{"compound": "C₁₀H₈N₁₄O₁₀", "space_group": "No. 2", "method": "r²SCAN + SOC", "SOC-corrected r2SCAN band gap [eV]": 2.54}
{"compound": "ZnMnCr₄Se₈ (zinc manganese chromium selenide)", "space_group": "No. 216", "method": "r2SCAN meta-GGA", "number of electrons in occupied 3d states per Zn atom": 10, "band center ε_3d − E_VBM of occupied Zn states [eV]": -7.12, "number of electrons in occupied 3d states per Mn atom": 5.3, "band center ε_3d − E_VBM of occupied Mn states [eV]": -3.36, "number of electrons in occupied 3d states per Cr atom": 4.7, "band center ε_3d − E_VBM of occupied Cr states [eV]": -2.34}
{"compound": "C₁₆H₂₈Cl₆MnN₄", "space_group": "No. 2", "method": "r²SCAN+rVV10", "total magnetic moment per atom [μB per atom]": 0.09}
{"compound": "Pd₉CuSb₂ (palladium copper antimonide)", "space_group": "No. 123", "method": "r2SCAN meta-GGA", "volume per atom [Å³ per atom]": 15.5}
{"compound": "FeU₂Se₅ (iron uranium selenide)", "space_group": "No. 15", "method": "r2SCAN meta-GGA", "EFG V_zz (Fe) [×10²¹ V/m²]": -11.2, "electric field gradient asymmetry η at the iron nucleus": 0.28}
{"compound": "intermetallic Y₃Mg₂Pt₃In", "space_group": "No. 38", "method": "r2SCAN meta-GGA", "color coordinate L*": 77, "redness (a*)": -4, "b* value": 3, "chroma in the CIE L*a*b* colour space": 5}
{"compound": "K₂Au₂NpSe₄ (potassium gold neptunium selenide)", "space_group": "No. 12", "method": "r²SCAN+rVV10", "formation energy per atom [eV atom⁻¹]": -1.07}
{"compound": "SrPt2Ge2", "space_group": "P4/nmm", "method": "r2SCAN meta-GGA", "average atomic basin volume of strontium from Bader analysis [Å³]": 17.6, "average atomic basin volume of platinum from Bader analysis [Å³]": 24.1, "average atomic basin volume of germanium from Bader analysis [Å³]": 16.4}